Simulation summary

| compound | space group | theory | formation enthalpy [eV per atom] |
|---|---|---|---|
| TaMn2Pd8 | C2/m, #12 | r²SCAN | -0.4 |
| Y6NiRh5 | Cmmm, #65 | r²SCAN | -0.8 |
| FeP4O12 | P-1, #2 | r2SCAN+U | -2.1 |
| Sr2PdPuO6 | R-3, #148 | r2SCAN+U | -2.6 |
| KMnBr5 | P-1, #2 | r2SCAN+U+rVV10 | -1.1 |
| C10H12N2NiO6S2 | P-1, #2 | r2SCAN+rVV10 | -0.4 |
| Ca2MgIr2Sn3 | Cm, #8 | r²SCAN | -0.6 |
| AmNi2GeP | I4mm, #107 | r²SCAN | -0.8 |
| ordered MgTe0.8S0.2 | P3m1, #156 | r2SCAN+rVV10 | -1.1 |
| K4CaF6 | R-3c, #167 | r²SCAN | -3.3 |
| ordered Hf0.5Zr0.5 | P-6m2, #187 | r²SCAN | 0.0 |
| MoCr2Ir5 | Fmm2, #42 | r²SCAN | -0.3 |
| copper silver selenide (AgCuSe) | C2/m, #12 | r²SCAN | -0.1 |
| Ba2Pd3PtSn4 | P-4m2 | r²SCAN | -0.8 |
| Au5Zn5Ga2 | P-1, #2 | r²SCAN | -0.1 |
| W3Ru | Pm-3n, #223 | r²SCAN | 0.1 |